Simulation summary

DFT-r2SCAN run on tantalum atom replacing aluminum at the Σ3 [1-10](112) symmetric tilt grain boundary in RuAl of CsCl type, lowest-energy site, one solute atom per 0.87 nm² (remark: the host has moments that may be an artifact) finished: d_min(Ta-Ru) at the Ta solute = 2.59 Å, d_min(Ta-Al) at the Ta solute = 3.02 Å, Bader partial charge of the Ta impurity atom = 1.38 e, Voronoi cell volume of the Ta solute = 14.2 Å³
DFT-r2SCAN run on Ta located at the Σ7 (0001) twist grain boundary of hcp Ru, lowest-energy site, one solute atom per 1.33 nm² finished: d_min(Ta-Ru) at the Ta solute = 2.60 Å, Bader partial charge of the Ta impurity atom = 1.38 e, Voronoi cell volume of the Ta solute = 14.5 Å³